Relaxed structures from a DFT study of a Si dangling bond (backed by two Si and one O) near the interface of HfO2 on Si(001)

They can include metastable forms and reference structures, such as a clean host or a free molecule. Learned potentials proposed many of the starting structures, and made any amorphous part.

A reaction's end (H4Hf39O90Si104, charge -1, net moment 1 μB), relaxed in r2SCAN:
237
Lattice="10.8885 0 0 0 10.8885 0 -0.3885 -0.5417 31.6355" pbc="T T T"
O 1.341 9.357 0.157
O 1.201 4.158 0.268
Si 7.643 8.387 0.386
Si 0.165 10.482 0.401
Si 5.365 10.716 0.432
Si 2.41 3.078 0.548
Si 7.45 3.183 0.74
Si 5.835 4.979 0.724
Si 10.873 5.194 0.651
Si 2.399 8.226 0.697
Si 1.239 1.319 1.682
Si 9.331 9.483 1.698
Si 6.539 1.342 1.849
Si 9.31 4.033 1.93
Si 3.98 4.113 1.931
Si 6.7 6.801 1.899
Si 3.935 9.508 1.887
Si 1.142 6.753 1.973
Si 8.02 -0.011 3.119
Si 2.557 0.025 3.184
Si 10.733 2.611 3.153
Si 5.29 8.132 3.237
Si 10.633 8.16 3.209
Si 5.223 2.667 3.291
Si 2.592 5.451 3.278
Si 8.058 5.479 3.301
Si 1.198 4.025 4.542
Si 1.163 9.532 4.531
Si 6.673 9.525 4.54
Si 3.879 1.326 4.639
Si 9.363 1.312 4.552
Si 6.634 4.072 4.583
Si 3.918 6.814 4.634
Si 9.388 6.813 4.666
Si 5.297 -0.03 5.93
Si 10.706 -0.027 5.935
Si 8.014 2.7 5.915
Si 10.766 5.41 5.939
Si 2.527 8.179 5.931
Si 2.532 2.706 5.966
Si 5.277 5.427 5.964
Si 7.996 8.18 5.958
Si 1.168 1.341 7.304
Si 6.65 1.343 7.299
Si 3.91 4.067 7.327
Si 9.373 4.066 7.28
Si 1.212 6.785 7.32
Si 6.641 6.808 7.305
Si 3.917 9.512 7.288
Si 9.36 9.517 7.331
Si 2.557 -0.01 8.63
Si 8.024 5.446 8.626
Si 7.996 -0.013 8.684
Si 5.291 2.703 8.664
Si 10.715 2.715 8.655
Si 2.567 5.434 8.696
Si 5.263 8.148 8.655
Si 10.72 8.142 8.672
Si 3.902 1.335 10.01
Si 9.367 1.365 10.026
Si 1.183 4.06 10.039
Si 6.668 4.104 9.99
Si 9.364 6.775 10.042
Si 1.219 9.515 10.003
Si 6.609 9.505 10.033
Si 3.945 6.79 10.054
Si -0.127 0.008 11.34
Si 5.236 -0.02 11.381
Si 2.559 2.695 11.379
Si 8.024 2.769 11.352
Si 5.319 5.418 11.393
Si 10.732 5.425 11.407
Si 7.956 8.114 11.377
Si 2.572 8.164 11.373
Si 6.568 1.462 12.629
Si 9.353 9.535 12.613
Si 3.945 4.042 12.725
Si 1.253 6.778 12.732
Si 1.219 1.334 12.776
Si 9.37 4.083 12.8
Si 6.642 6.746 12.829
Si 3.897 9.501 12.794
Si 7.962 0.087 13.816
Si 10.69 8.156 13.944
Si 5.269 2.715 14.136
Si -0.068 2.765 14.133
Si 2.666 5.43 14.085
Si 2.551 -0.018 14.185
Si 7.99 5.361 14.226
Si 5.238 8.115 14.152
Si 9.374 1.282 15.225
Si 6.685 9.642 15.185
Si 9.48 6.77 15.399
Si 1.15 9.399 15.408
Si 1.339 4.115 15.52
Si 3.965 1.312 15.566
Si 6.616 3.971 15.619
Si 3.948 6.727 15.633
Si 8.128 8.351 16.406
Si 10.38 10.566 16.537
H 8.83 1.995 16.586
Si 2.01 7.613 16.642
Si 0.351 5.882 16.708
Si 5.541 0.014 16.785
Si 2.925 2.972 16.893
Si 5.168 5.196 17.067
O 9.201 9.486 17.191
O 7.003 7.654 17.316
Si 7.479 2.551 17.417
O 6.557 1.141 17.461
O 4.05 4.019 17.582
O 10.609 0.42 17.999
H 2.184 8.078 18.037
O 4.981 9.87 17.966
O -0.005 5.423 18.223
O 2.376 2.337 18.31
O 5.753 5.755 18.508
Hf 5.972 7.983 18.999
Hf 9.232 10.221 19.279
Hf 0.992 1.386 19.442
O 7.706 8.988 19.4
O 1.667 10.283 19.539
O 3.904 7.865 19.572
Hf 3.667 9.972 19.694
O 10.568 2.822 19.777
O 8.581 6.143 19.839
O 8.087 0.885 19.878
O 4.317 1.036 19.948
Hf 10.112 4.84 19.944
O 5.963 2.986 20.013
Hf 3.925 3.15 20.169
O 10.104 8.737 20.291
Hf 6.827 4.941 20.4
O 2.47 4.545 20.477
O 5.472 9.705 20.627
O 8.505 3.776 20.681
O 6.513 7.114 20.718
O 10.485 0.367 20.77
Hf 6.243 0.858 20.77
O 4.81 5.043 21.019
O 2.075 1.955 21.063
Hf 3.332 6.597 21.117
Hf 8.371 7.836 21.147
Hf 9.203 2.002 21.37
O 0.334 5.263 21.532
Hf 0.85 9.573 21.469
O 1.512 7.634 21.567
O 2.941 10.053 21.636
O 7.595 9.91 21.889
O 7.301 1.926 22.17
O 4.038 2.875 22.221
Hf 1.658 3.797 22.272
O 4.418 7.641 22.321
O 9.133 6.352 22.412
O 6.888 4.954 22.468
O 5.239 0.463 22.645
O -0.225 2.811 22.555
Hf 3.197 0.865 22.723
Hf 5.682 9.1 22.747
O 10.175 8.734 22.842
O 3.034 5.42 22.923
Hf 0.156 6.757 22.985
Hf 5.017 4.52 23.196
O 7.403 7.959 23.229
O 1.064 -0.258 23.263
O 9.214 0.763 23.396
O 2.038 2.248 23.676
Hf 8.61 9.749 23.704
Hf 7.827 6.004 24
Hf 0.207 1.472 24.083
Hf 6.782 1.483 24.081
O 0.862 5.037 24.051
O 1.639 7.724 24.336
O 5.998 3.247 24.375
O 6.662 10.351 24.442
O 3.304 -0.255 24.483
O 5.721 5.984 24.507
O 9.936 6.653 24.832
O 4.959 8.581 24.75
Hf 2.619 5.984 24.937
O 3.662 4.229 25.089
O 8.543 4.419 25.204
Hf 1.662 9.575 25.254
O 0.249 2.857 25.536
O 5.125 1.343 25.587
O 8.863 9.615 25.695
O 0.733 0.399 25.795
O 7.993 1.512 25.759
Hf 10.514 4.802 25.76
O 7.65 7.044 25.828
Hf 4.791 10.275 25.883
Hf 5.674 7.249 26.092
Hf 4.372 2.99 26.413
O 1.411 5.654 26.538
O 3.66 6.823 26.484
Hf 9.412 7.771 26.559
O 0.351 8.705 26.722
Hf 7.795 3.285 26.838
O 3.059 9.485 26.779
O 5.935 4.181 26.89
O 6.23 9.195 27.046
Hf 8.01 -0.138 27.302
O 2.504 2.691 27.35
Hf 0.478 1.824 27.357
O 9.772 3.38 27.351
O 9.892 5.99 27.504
O 4.499 0.325 27.934
O 9.821 0.492 27.859
O 7.1 1.698 28.014
Hf 2.331 6.663 28.11
O 6.119 6.729 28.111
O 8.9 8.895 28.208
O 1.436 0.218 28.549
O 7.826 4.324 28.736
O 3.673 5.285 28.68
Hf -0.069 9.718 28.689
O 4.734 2.949 28.769
Hf 3.127 9.927 28.797
Hf 5.855 4.885 28.881
Hf 10.084 4.624 29.017
O 1.644 8.458 28.991
O 0.524 2.973 29.092
O 6.941 -0.447 29.183
Hf 2.499 3.619 29.164
O 1.197 5.366 29.175
O 4.385 8.446 29.245
Hf 6.368 8.477 29.179
Hf 5.639 1.163 29.278
O 7.495 7.364 30.492
O 10.216 10.236 30.515
O 4.438 -0.027 30.647
O 2.779 2.43 30.745
O 5.374 4.868 30.798
H 7.263 2.299 30.892
O 9.776 5.117 30.912
H 2.662 7.004 31.176
O 6.092 9.024 31.578

A reaction's end (H4Hf39O90Si104, charge -1, net moment 1 μB), relaxed in r2SCAN:
237
Lattice="10.8885 0 0 0 10.8885 0 -0.3885 -0.5417 31.6355" pbc="T T T"
O 1.335 9.344 0.156
O 1.199 4.146 0.268
Si 7.64 8.377 0.384
Si 0.166 10.475 0.403
Si 5.361 10.706 0.43
Si 2.411 3.069 0.545
Si 7.448 3.174 0.739
Si 5.833 4.97 0.724
Si 10.874 5.184 0.654
Si 2.395 8.216 0.695
Si 1.24 1.309 1.682
Si 9.329 9.473 1.695
Si 6.538 1.331 1.846
Si 9.309 4.021 1.928
Si 3.979 4.102 1.931
Si 6.699 6.79 1.899
Si 3.932 9.497 1.885
Si 1.143 6.742 1.975
Si 8.018 -0.025 3.116
Si 2.555 0.012 3.184
Si 10.731 2.598 3.152
Si 5.287 8.12 3.235
Si 10.631 8.148 3.208
Si 5.221 2.653 3.289
Si 2.591 5.438 3.279
Si 8.056 5.467 3.301
Si 1.196 4.01 4.54
Si 1.16 9.518 4.53
Si 6.671 9.511 4.537
Si 3.878 1.312 4.638
Si 9.36 1.298 4.55
Si 6.633 4.058 4.583
Si 3.917 6.8 4.634
Si 9.387 6.8 4.665
Si 5.295 -0.046 5.927
Si 10.703 -0.041 5.934
Si 8.011 2.683 5.915
Si 10.763 5.395 5.937
Si 2.524 8.164 5.929
Si 2.53 2.69 5.964
Si 5.275 5.412 5.962
Si 7.992 8.164 5.955
Si 1.166 1.325 7.303
Si 6.646 1.325 7.299
Si 9.375 4.045 7.278
Si 3.907 4.051 7.325
Si 1.209 6.769 7.318
Si 6.639 6.791 7.303
Si 3.916 9.496 7.285
Si 9.356 9.5 7.329
Si 2.556 -0.029 8.626
Si 8.022 5.425 8.62
Si 7.994 -0.029 8.682
Si 5.282 2.681 8.663
Si 10.715 2.696 8.657
Si 2.563 5.417 8.694
Si 5.26 8.13 8.652
Si 10.717 8.123 8.668
Si 3.89 1.317 10.014
Si 9.364 1.347 10.025
Si 1.184 4.042 10.043
Si 6.664 4.08 9.981
Si 3.94 6.773 10.05
Si 9.361 6.751 10.033
Si 1.218 9.496 9.997
Si 6.604 9.488 10.03
Si -0.128 -0.012 11.337
Si 8.019 2.748 11.347
Si 5.229 -0.037 11.38
Si 2.548 2.672 11.393
Si 5.312 5.392 11.378
Si 10.73 5.409 11.408
Si 2.566 8.145 11.369
Si 7.951 8.085 11.358
Si 6.58 1.428 12.628
Si 9.359 9.49 12.588
Si 3.946 4.023 12.726
Si 1.254 6.76 12.735
Si 1.198 1.319 12.793
Si 9.372 4.057 12.794
Si 6.631 6.724 12.806
Si 3.887 9.483 12.791
Si 7.991 0.044 13.789
Si 10.695 8.142 13.941
Si 5.273 2.689 14.128
Si 2.66 5.404 14.086
Si 5.225 8.079 14.133
Si 2.545 -0.032 14.186
Si -0.119 2.723 14.162
Si 8.003 5.368 14.198
Si 6.685 9.598 15.139
Si 9.239 1.317 15.288
Si 9.478 6.767 15.399
Si 1.117 9.416 15.416
Si 1.322 4.091 15.514
Si 3.965 1.299 15.566
Si 6.598 4.018 15.598
Si 3.932 6.715 15.633
Si 8.121 8.345 16.407
Si 10.328 10.601 16.535
Si 1.989 7.617 16.637
Si 5.561 -0.018 16.737
Si 0.346 5.87 16.7
Si 7.684 2.287 16.769
Si 2.922 2.966 16.888
Si 5.153 5.198 17.094
O 9.181 9.488 17.194
O 6.641 1.103 17.33
O 6.999 7.651 17.324
O 4.044 4.014 17.591
O 10.596 0.426 18.007
H 8.385 2.833 17.959
H 2.179 8.057 18.039
O 5.016 9.886 17.963
O -0.016 5.42 18.216
O 2.367 2.335 18.301
O 5.749 5.757 18.525
Hf 5.979 8.002 19.007
Hf 9.228 10.231 19.285
Hf 0.991 1.396 19.441
O 7.712 8.99 19.405
O 1.674 10.296 19.537
O 3.911 7.89 19.574
Hf 3.679 9.998 19.69
O 10.576 2.841 19.78
O 8.581 6.158 19.847
O 8.084 0.897 19.876
O 4.322 1.065 19.928
O 5.966 3.015 20.027
Hf 10.117 4.864 19.951
Hf 3.928 3.173 20.164
O 10.11 8.75 20.298
Hf 6.824 4.965 20.422
O 2.474 4.565 20.473
O 8.499 3.78 20.634
O 5.483 9.738 20.624
O 6.514 7.136 20.733
O 10.485 0.381 20.773
Hf 6.244 0.908 20.761
O 4.81 5.068 21.034
O 2.077 1.97 21.06
Hf 3.338 6.623 21.124
Hf 8.377 7.855 21.16
Hf 9.21 2.017 21.363
O 0.342 5.282 21.537
Hf 0.858 9.588 21.467
O 1.518 7.652 21.572
O 2.951 10.076 21.628
O 7.618 9.906 21.889
O 7.314 1.95 22.172
O 4.034 2.895 22.217
Hf 1.665 3.813 22.269
O 4.42 7.671 22.325
O 9.138 6.362 22.417
O 6.898 4.958 22.478
O 5.246 0.49 22.639
O -0.227 2.83 22.553
Hf 3.2 0.882 22.725
Hf 5.696 9.123 22.742
O 3.034 5.441 22.925
O 10.186 8.747 22.851
Hf 0.162 6.773 22.992
Hf 5.016 4.535 23.201
O 7.41 7.969 23.242
O 1.073 -0.238 23.257
O 9.218 0.777 23.401
O 2.041 2.266 23.675
Hf 8.62 9.761 23.711
Hf 7.834 6.016 24.009
Hf 0.21 1.488 24.081
Hf 6.793 1.496 24.083
O 0.865 5.05 24.056
O 1.644 7.738 24.341
O 5.987 3.251 24.374
O 6.668 10.365 24.43
O 3.31 -0.239 24.484
O 5.727 5.996 24.509
O 9.94 6.664 24.837
O 4.967 8.595 24.752
Hf 2.621 5.998 24.943
O 3.667 4.244 25.088
O 8.548 4.427 25.212
Hf 1.666 9.589 25.256
O 0.253 2.868 25.537
O 5.138 1.35 25.598
O 8.859 9.623 25.704
O 0.733 0.411 25.791
O 7.996 1.521 25.765
Hf 10.52 4.813 25.765
O 7.655 7.051 25.837
Hf 4.792 10.285 25.887
Hf 5.679 7.262 26.093
Hf 4.381 3.001 26.409
O 1.416 5.667 26.545
O 3.666 6.836 26.487
Hf 9.416 7.78 26.567
O 0.352 8.721 26.721
Hf 7.805 3.291 26.848
O 3.06 9.499 26.78
O 5.945 4.187 26.893
O 6.233 9.204 27.049
Hf 8.014 -0.131 27.312
O 2.512 2.699 27.347
Hf 0.485 1.833 27.357
O 9.782 3.389 27.356
O 9.898 6 27.51
O 4.504 0.328 27.942
O 9.826 0.502 27.863
O 7.107 1.704 28.026
Hf 2.345 6.673 28.118
O 6.124 6.735 28.111
O 8.906 8.904 28.215
O 1.442 0.226 28.548
O 7.833 4.33 28.742
O 3.683 5.289 28.678
Hf -0.063 9.727 28.691
O 4.741 2.953 28.768
Hf 3.131 9.937 28.805
Hf 5.863 4.891 28.883
Hf 10.097 4.633 29.022
O 1.646 8.467 28.992
O 0.535 2.98 29.093
O 6.942 -0.444 29.191
Hf 2.51 3.623 29.164
O 1.208 5.373 29.181
O 4.378 8.438 29.235
Hf 6.364 8.479 29.183
Hf 5.644 1.168 29.285
O 7.49 7.355 30.489
O 10.22 10.241 30.518
O 4.432 -0.037 30.645
O 2.783 2.428 30.743
O 5.371 4.864 30.799
H 7.26 2.293 30.89
O 9.781 5.118 30.916
H 2.659 6.996 31.173
O 6.087 9.013 31.571

A reaction's end (H4Hf39O90Si104, charge -1, net moment 1 μB), relaxed in r2SCAN:
237
Lattice="10.8885 0 0 0 10.8885 0 -0.3885 -0.5417 31.6355" pbc="T T T"
O 1.337 9.355 0.156
O 1.2 4.155 0.267
Si 7.641 8.383 0.387
Si 0.164 10.482 0.402
Si 5.362 10.71 0.43
Si 2.409 3.076 0.55
Si 7.45 3.179 0.739
Si 5.835 4.975 0.724
Si 10.874 5.192 0.651
Si 2.396 8.224 0.696
Si 1.236 1.319 1.683
Si 9.329 9.482 1.697
Si 6.536 1.339 1.846
Si 9.309 4.032 1.928
Si 3.978 4.113 1.931
Si 6.697 6.8 1.898
Si 3.931 9.507 1.886
Si 1.14 6.752 1.974
Si 8.017 -0.013 3.116
Si 2.554 0.024 3.183
Si 10.729 2.61 3.152
Si 5.287 8.132 3.236
Si 10.63 8.159 3.208
Si 5.221 2.665 3.288
Si 2.59 5.45 3.278
Si 8.056 5.479 3.299
Si 1.194 4.024 4.54
Si 1.159 9.532 4.529
Si 6.669 9.525 4.537
Si 3.876 1.326 4.638
Si 9.357 1.312 4.55
Si 6.631 4.073 4.58
Si 3.915 6.814 4.633
Si 9.384 6.814 4.664
Si 5.294 -0.03 5.927
Si 10.702 -0.026 5.933
Si 8.01 2.701 5.911
Si 10.762 5.411 5.936
Si 2.522 8.18 5.928
Si 2.528 2.705 5.964
Si 5.274 5.427 5.959
Si 7.991 8.18 5.954
Si 1.164 1.342 7.301
Si 6.643 1.348 7.295
Si 3.905 4.069 7.323
Si 9.373 4.062 7.277
Si 1.206 6.788 7.316
Si 6.636 6.808 7.3
Si 3.912 9.513 7.285
Si 9.354 9.518 7.326
Si 2.553 -0.01 8.627
Si 8.02 5.443 8.617
Si 5.257 8.148 8.648
Si 7.995 -0.001 8.674
Si 5.276 2.702 8.664
Si 10.714 2.715 8.655
Si 2.561 5.436 8.69
Si 10.715 8.144 8.668
Si 3.883 1.341 10.017
Si 9.365 1.369 10.026
Si 1.183 4.063 10.04
Si 6.661 4.102 9.98
Si 3.936 6.792 10.046
Si 9.358 6.772 10.03
Si 1.212 9.518 10.001
Si 6.599 9.522 10.013
Si -0.128 0.014 11.345
Si 8.019 2.77 11.345
Si 7.95 8.129 11.337
Si 5.226 -0.013 11.375
Si 2.542 2.696 11.403
Si 5.308 5.414 11.376
Si 10.726 5.426 11.402
Si 2.564 8.165 11.368
Si 6.593 1.434 12.623
Si 9.353 9.518 12.59
Si 3.955 4.038 12.736
Si 1.252 6.774 12.728
Si 1.185 1.352 12.812
Si 9.377 4.071 12.793
Si 6.621 6.782 12.774
Si 3.881 9.512 12.786
Si 8.005 0.078 13.811
Si 10.699 8.165 13.928
Si 5.284 2.682 14.131
Si 2.653 5.417 14.089
Si 8.02 5.45 14.138
Si 5.219 8.115 14.132
Si 2.551 -0.003 14.188
Si -0.158 2.726 14.2
Si 6.682 9.63 15.141
Si 9.15 1.385 15.358
Si 9.485 6.799 15.393
Si 1.099 9.457 15.403
Si 1.31 4.104 15.515
Si 6.51 4.209 15.467
Si 3.978 1.31 15.588
Si 3.89 6.772 15.622
Si 8.116 8.365 16.398
Si 10.304 -0.246 16.511
Si 1.955 7.665 16.636
H 7.308 3.522 16.684
Si 0.342 5.888 16.703
Si 5.559 -0.023 16.771
Si 2.918 2.981 16.887
Si 5.101 5.269 17.07
O 9.178 9.503 17.187
O 7.002 7.657 17.313
O 6.611 1.071 17.447
Si 7.919 2.123 17.36
O 4.043 4.041 17.557
O 10.62 0.409 18.006
H 2.171 8.094 18.037
O 4.992 9.846 17.959
O -0.012 5.427 18.219
O 2.386 2.345 18.312
O 5.74 5.768 18.503
Hf 5.983 7.984 19.003
Hf 9.26 10.191 19.284
Hf 1.007 1.378 19.438
O 7.728 8.965 19.406
O 1.68 10.277 19.544
O 3.911 7.862 19.576
Hf 3.68 9.967 19.693
O 10.59 2.817 19.789
O 8.581 6.129 19.846
O 8.1 0.856 19.878
O 4.326 1.033 19.938
Hf 10.12 4.835 19.943
O 5.973 2.984 20.023
Hf 3.936 3.144 20.176
O 10.124 8.715 20.304
Hf 6.833 4.934 20.415
O 2.481 4.541 20.479
O 5.49 9.706 20.62
O 8.51 3.756 20.654
O 6.518 7.109 20.725
O 10.5 0.356 20.773
Hf 6.25 0.868 20.764
O 4.819 5.039 21.027
O 2.087 1.948 21.064
Hf 3.344 6.595 21.123
Hf 8.375 7.826 21.157
Hf 9.221 1.991 21.367
O 0.341 5.259 21.533
Hf 0.868 9.566 21.475
O 1.527 7.627 21.576
O 2.959 10.047 21.637
O 7.614 9.888 21.892
O 7.32 1.918 22.167
O 4.048 2.868 22.223
Hf 1.665 3.792 22.27
O 4.429 7.641 22.325
O 9.143 6.344 22.418
O 6.903 4.943 22.471
O 5.252 0.461 22.639
O -0.22 2.807 22.559
Hf 3.207 0.86 22.726
Hf 5.696 9.098 22.746
O 3.043 5.413 22.927
O 10.195 8.729 22.856
Hf 0.167 6.752 22.99
Hf 5.027 4.513 23.201
O 7.413 7.948 23.238
O 1.081 -0.259 23.263
O 9.227 0.754 23.4
O 2.047 2.246 23.676
Hf 8.624 9.74 23.709
Hf 7.839 5.996 24.008
Hf 0.218 1.467 24.086
Hf 6.798 1.477 24.08
O 0.87 5.03 24.054
O 1.652 7.717 24.342
O 6.014 3.24 24.372
O 6.672 10.346 24.438
O 3.315 -0.259 24.485
O 5.732 5.977 24.509
O 9.946 6.647 24.837
O 4.97 8.577 24.752
Hf 2.629 5.976 24.941
O 3.676 4.221 25.092
O 8.555 4.41 25.209
Hf 1.672 9.568 25.258
O 0.26 2.851 25.54
O 5.137 1.339 25.587
O 8.867 9.607 25.702
O 0.741 0.392 25.796
O 8.003 1.504 25.762
Hf 10.525 4.796 25.765
O 7.66 7.035 25.835
Hf 4.801 10.271 25.884
Hf 5.683 7.245 26.092
Hf 4.38 2.98 26.419
O 1.422 5.648 26.542
O 3.67 6.817 26.486
Hf 9.421 7.764 26.565
O 0.36 8.7 26.724
Hf 7.805 3.277 26.842
O 3.069 9.481 26.781
O 5.945 4.171 26.893
O 6.239 9.189 27.048
Hf 8.018 -0.146 27.307
Hf 0.487 1.817 27.361
O 2.512 2.684 27.353
O 9.782 3.373 27.354
O 9.902 5.984 27.508
O 4.508 0.321 27.936
O 9.829 0.486 27.862
O 7.108 1.691 28.018
Hf 2.344 6.659 28.114
O 6.127 6.723 28.111
O 8.911 8.889 28.213
O 1.444 0.213 28.551
O 7.835 4.317 28.738
O 3.683 5.278 28.68
Hf -0.06 9.713 28.694
O 4.742 2.942 28.772
Hf 3.136 9.925 28.802
Hf 5.865 4.879 28.882
Hf 10.094 4.619 29.021
O 1.651 8.455 28.993
O 0.533 2.968 29.095
O 6.947 -0.454 29.187
Hf 2.507 3.615 29.167
O 1.207 5.362 29.178
O 4.386 8.433 29.239
Hf 6.37 8.47 29.181
Hf 5.648 1.157 29.282
O 7.495 7.357 30.494
O 10.218 10.239 30.515
O 4.435 -0.038 30.641
O 2.783 2.427 30.749
O 5.38 4.861 30.797
H 7.259 2.299 30.89
O 9.78 5.119 30.911
H 2.659 7.003 31.176
O 6.089 9.018 31.575
